Calculated properties

| compound | symmetry | case | theory | remark | result |
|---|---|---|---|---|---|
| LaY3Rh3PtSbTe3 | Amm2 | - | r2SCAN+rVV10 | - | heat of formation -1.25 eV/atom |
| Cs6ZnTl6Ge6 | R-3 | (10-11) surface | r²SCAN | - | ionization potential 2.36 eV |
| Al4 Na2 O7 | P-1 | - | r²SCAN | without LO-TO splitting | maximum zone-center phonon frequency (no LO-TO splitting) 992 cm⁻¹ |
| pirquitasite (Ag2ZnSnS4) | I-4 | bands: hse06, direction: fastest, kelvin: 300, field: 100, length: 50 | ensemble Monte Carlo (on r2SCAN's valleys corrected by HSE06) | - | electron peak velocity v_peak 1.76 10⁷ cm/s; applied field needed to bring electrons to 90% of their highest drift velocity 32 kV/cm; threshold field Eth for peak electron velocity 44 kV/cm; electron drift velocity reduction from E_peak to 2E_peak 27 %; drift velocity of electrons in an electric field of 100 kV/cm 1.18 10⁷ cm/s; electron ⟨E⟩ at 100 kV/cm 0.602 eV |
| Li1 Mo1 O2 | R-3m | temperature: 300, grain: 20 | Boltzmann equation in r2SCAN+U | - | mean phonon Γ/ω at 300 K (r2SCAN+U BTE) 3.64 %; coherence fraction κC/κL at 300 K (r2SCAN+U, BTE) 4.46 % |
| Fe1 Ni8 | Cmmm | - | r²SCAN | - | heat of formation -0.06 eV/atom |
| Fe3 Mg1 Na4 O16 P4 | P-1 | - | r2SCAN+U | - | heat of formation -2.43 eV/atom |
| luzonite-type InGa3As4 | - | - | r2SCAN+rVV10 | - | mean atomic volume 23.9 Å³ per atom |
| PtZn3 | Pm-3m | (111) surface | r²SCAN | - | workfunction 4.78 eV |
| Na4 Ni1 O4 Pt1 | Pmmm | temperature: 300 | Boltzmann equation in PET-MAD, on a structure that the potential relaxed and DFT didn't | - | average lattice thermal conductivity at 300 K from the Boltzmann transport equation with a machine-learned potential 13.01 W m-1 K-1; phonon thermal conductivity in the direction of highest conductivity at 300 K from Boltzmann transport calculations with an ML potential 28.61 W m-1 K-1; κL along the lowest-κ direction at 300 K (MLIP, BTE) 2.79 W m-1 K-1; max-to-min anisotropy ratio of the phonon thermal conductivity at 300 K from BTE calculations with a machine-learned force field 10.24; average lattice thermal conductivity without isotope scattering at 300 K from the Boltzmann transport equation with a machine-learned interatomic potential 13.12 W m-1 K-1; average phonon broadening relative to mode frequency at 300 K from the BTE with a machine-learning force field 1.80 % |
| MoSe2 | P31m | (10-10) surface | r2SCAN+rVV10 | - | ionization potential 5.61 eV |
| Hf2BTe MAX phase | - | spin-orbit: if heavy | the bands' velocities (r2SCAN, with PBEsol's spin-orbit correction) | - | bare plasma frequency from the r2SCAN functional, after any correction for spin-orbit effects 4.03 eV |
| Sr2HgGe | Fm-3m | - | r²SCAN | - | heat of formation -0.65 eV/atom |
| C6 Nb1 Ti3 W2 | C2/m | - | anisotropic Eliashberg theory in r2SCAN | - | superconducting transition temperature from anisotropic Eliashberg theory with the r2SCAN functional 11.8 K |
| Na7 Sc1 Se2 | R-3m | spin-orbit: if heavy | r²SCAN | - | phonon-limited resistivity at 300 K along the most conductive direction (r2SCAN, with any spin-orbit correction) 6.92 μΩ·cm; maximum-to-minimum directional resistivity ratio from r2SCAN with any spin-orbit coupling correction 29.89; electrical resistivity due to phonon scattering at 77 K in the Ziman approximation, using r2SCAN with any correction for spin-orbit interaction 1.89 μΩ·cm; r2SCAN phonon-limited temperature coefficient of resistivity α at 300 K with any correction for spin-orbit coupling 0.351 % per K; Drude relaxation time at 300 K (r2SCAN, with any spin-orbit correction) 33.8 fs; bare plasma frequency from the r2SCAN functional, after any correction for spin-orbit effects 3.77 eV |
| Al1 Ca2 O6 V1 | P21/c | - | the Bethe-Salpeter equation (on r2SCAN's bands) | - | Bethe-Salpeter binding energy Eb of the first singlet exciton 0.788 eV; splitting between the lowest singlet and the lowest bright exciton 517 meV; energy of the first non-dark singlet exciton relative to the lowest singlet 387 meV; energy of the lowest singlet exciton relative to the lowest triplet 229.3 meV |